an adatom of Ti on free-standing monolayer SnS (puckered) by HSE06 hybrid DFT (remark: the same atoms are lower as another defect; depends on the cell's size; not checked against measurements) → binding energy of the free neutral atom to the sheet (positive if bound) 2.54 eV
low-density amorphous InGaZnO₄ (5.53 g/cm³), H atom (of a hydroxyl; nearest O at 0.970 and 2.24 Å; its O has In at 2.26 Å (which has 6 O), In at 2.30 Å (6 O), In at 2.46 Å (6 O)) at interstitial H (charge -1; as a hydroxyl; nearest metals In at 2.5 Å, In at 2.7 Å, Zn at 2.7 Å, In at 2.7 Å and In at 2.9 Å) by LAK on r2SCAN geometries (remark: such values missed their lab check, which had only other elements; a learned potential made the glass; metals trap two of the electrons, and in HSE06 such forms are almost never as stable as charge +1; includes a lasting rearrangement of the glass) → quadrupole coupling C_Q of ²H 0.288 MHz, field-gradient asymmetry η 0.07
CH₂OH* → CHOH* + H* on Pt(111) by optB88-vdW//rev-vdW-DF2 (remark: not checked against measurements) → reaction energy (each species adsorbed separately) -0.14 eV
H-Si(110) surface with each top Si atom singly terminated, etch step (*Si)(*SiH)2SiH + H2(g) → (*SiH)2SiH2 + *SiH (H2 breaking the Si-Si back bond), 1.25 nm² cell by transition-state theory on HSE06-D3(BJ)//r2SCAN+rVV10 (remark: r2SCAN+rVV10 missed its lab check on barriers) → log10 of the rate of crossing the barrier in s⁻¹ (from the gas at 1 Torr, per free site, 25 °C) -40.6, log10 of the rate of crossing the barrier in s⁻¹ (from the gas at 1 Torr, per free site, 250 °C) -21.2, log10 of the rate of crossing the barrier in s⁻¹ (from the gas at 1 Torr, per free site, 600 °C) -10.9
SiO₂/4H-SiC (polar faces), Si atom (bonded to 1 H at 1.46 Å and 3 O at 1.61 to 1.66 Å; 4.6 Å into the amorphous SiO2 from the interface at the Si face (0001) of 4H-SiC) in a stack by HSE06 hybrid DFT (remark: one small model of the interface) → intrinsic-atomic-orbital (IAO) charge of Si (ground state) 1.55 e
gamma-MoNi₃, r2SCAN structure, axes a < c < b by HSE06 hybrid DFT → product ρλ of resistivity and mean free path (constant mean free path, along a) 26.4 ×10⁻¹⁶ Ω m², product ρλ of resistivity and mean free path (constant mean free path, along b) 4.70 ×10⁻¹⁶ Ω m², product ρλ of resistivity and mean free path (constant mean free path, along c) 27.0 ×10⁻¹⁶ Ω m², product ρλ of resistivity and mean free path (constant mean free path, from the conductivity's mean over directions) 10.4 ×10⁻¹⁶ Ω m²
tetragonal (P42/nmc) Hf0.5Zr0.5O2 with Si on 6.25% of the cation sites, clamped to the polar phase's (001) plane at +1% biaxial strain, in its own lowest orientation, one quasi-random Hf15Zr15Si2O64 cell by DFT (PBEsol) (remark: the same calculation in r2SCAN+rVV10 missed its lab check; the tetragonal cell is distorted, and is tetragonal only on average) → energy relative to the monoclinic film 31.4 meV per formula unit
hydroxylated bixbyite-type In₂O₃(111) (3.4 bridging OH nm⁻²), band of the antisymmetric C-H stretch of CH3 bonded to Si (6 modes per cell) at the reacting site after the step O-H* + SiMe3(NMe2) → O-SiMe3* + HNMe2, 1.8 nm² cell by DFT (PBEsol) (remark: not checked against measurements; the product may have lower forms; rough, from few k-points) → infrared intensity (per cell, summed over both in-plane directions) 42 km/mol